cubic cesium antimonide (No. 225)
functional: RPBE
mean electron effective mass: 0.21 electron masses

Ga1 In2 S1 Se2, isolated sheet
functional: HSE06@PBE
theoretical smallest direct gap: 2.459 eV

anatase-type zirconia
functional: BLYP
static dielectric constant: 17.2
lab value: ZrO2 (phase not stated): static permittivity = 25 (gate dielectric)

TiSnPt2S8 (C2/m), +2.4% biaxial strain in the (001) plane
functional: DFT-PBE
theoretical band gap: 0.34 eV

cubic SrHfO3 (Pm-3m)
functional: DFT (LDA)
bulk modulus: 190 GPa

Hf1 S4 Sn1 (No. 164), at 1 GPa
functional: PBE0
theoretical smallest direct gap: 3.236 eV

Mg1 Tl3 (No. 194)
functional: PET-OMAD-S (machine-learned potential)
formation energy: 0.00 eV per atom

ζ-dimanganese nitride
functional: DFT-PBEsol
density of states within about 0.4 eV of the Fermi level: 0.792 states/eV per atom
spin polarisation near the Fermi level: 5.19 %
largest spin moment on one atom: 2.058 μB
lab value: ordered moment = 1.4 μB (ξ-Fe2N type, for Mn, 230 K, neutron diffraction)